First-principles data

Q: What does HSE12+SOC give for HfSnSe₂Te₂ in C2/m, No. 12?
A: The calculated band gap is 0.00 eV.

Task: estimate the DFT-PBEsol result for O3-NaCoO₂ (+2% equibiaxial strain in (0001), other strain components zero) (remark: doubtful).
Answer: calculated band gap 0.84 eV

Task: estimate the hybrid DFT (HSE06) result for CaPdGa2Si in I4mm.
Answer: calculated band gap 0.00 eV

Q: What does AM05 give for Mg₃Zn₃GeSe₈ in C2/m, No. 12?
A: The calculated band gap is 0.00 eV.

Q: What does WC give for AlCoCuNi in Pmmm, No. 47?
A: The calculated band gap is 0.00 eV.

Task: estimate the DFT (LDA) result for Pt₅GaP in P4/mmm, No. 123 (-4.5% [110] uniaxial strain).
Answer: calculated band gap 0.00 eV

Task: estimate the SCAN result for InAl₃N₃As in R3m, No. 160 (-0.75% (0001) biaxial strain).
Answer: calculated band gap 0.00 eV

Q: What does PBE0 give for ScGaAl₂N₄ in Cmmm, No. 65 (+2.4% [100] uniaxial strain)?
A: The calculated band gap is 4.07 eV.

Q: What does hybrid DFT (HSE06) give for Sc₃AlN₄ in I4/mmm, No. 139 (-0.5% (001) biaxial strain)?
A: The calculated band gap is 1.40 eV.

Task: estimate the hybrid DFT (HSE06) result for IrPd₃Cu₄ in P4/mmm, No. 123 (lattice fixed to that of IrPd₃Zn₄).
Answer: calculated band gap 0.00 eV

Task: estimate the DFT-PBEsol result for Cs2GeF2Cl4 in I4/mmm (at 2 GPa).
Answer: calculated band gap 2.67 eV

Task: estimate the optB88-vdW result for LaNiO2 in P4/mmm.
Answer: calculated band gap 0.00 eV

Q: What does HSE06+D3(BJ) give for rhombohedral Bi2Se3 in R-3m (+2.4% uniaxial strain along [11-20])?
A: The calculated band gap is 0.51 eV.
Experiment gives unstrained Bi2Se3 (tetradymite, R-3m) a band gap of 0.27 eV (298 K).

Task: estimate the RS-DDH result for ZrGeO₄ in Cmmm, No. 65.
Answer: calculated band gap 3.40 eV

Task: estimate the hybrid DFT (HSE06) result for KAu₂P₂ in I4/mmm, No. 139 (lattice fixed to that of KRh₂P₂).
Answer: calculated band gap 0.00 eV

Task: estimate the WC result for Na₂ScInBr₆ in R3, No. 146.
Answer: calculated band gap 2.26 eV

Q: What does hybrid DFT (HSE06) give for SnHgTeSe in Cm, No. 8?
A: The calculated band gap is 0.81 eV.

Task: estimate the DD-RSH-CAM result for BaYAgSSe₂ in Cmcm, No. 63.
Answer: calculated band gap 2.67 eV

Q: What does mBJ give for PbCdSn₂Se₄ in P2/m, No. 10?
A: The calculated band gap is 0.00 eV.

Q: What does PBEsol+DMFT give for ZnNiP in P4/nmm, No. 129?
A: The calculated band gap is 0.00 eV.

Task: estimate the hybrid DFT (HSE06) result for In4BiSb3 in I4mm.
Answer: calculated band gap 0.00 eV

Q: What does B1WC give for NbVO₅ in P4/nmm, No. 129 (under 9 GPa pressure)?
A: The calculated band gap is 3.08 eV.

Q: What does HSE12s give for ZrPtSSe₃ in Pm, No. 6?
A: The calculated band gap is 0.73 eV.

Q: What does HISS give for Sn₃S₂I₂ in C2/m, No. 12?
A: The calculated band gap is 1.49 eV.